DFT results

Formula	Functional	Remark	Reaction energy relative to isolated adsorbed species, without coadsorbate interactions [eV]
dissociation of adsorbed AlH2(N(CH3)2) into adsorbed AlH(N(CH3)2) and an adsorbed H atom on the (110) surface of W	RPBE//rev-vdW-DF2	this method puts whole depositions too far uphill	-0.20
reaction Rh(EtCp)* + O* → Rh* + cyclo[C(CH2CH3)(O)CHCHCHCH]* on Rh(111)	rev-vdW-DF2	this method puts whole depositions too far uphill	1.19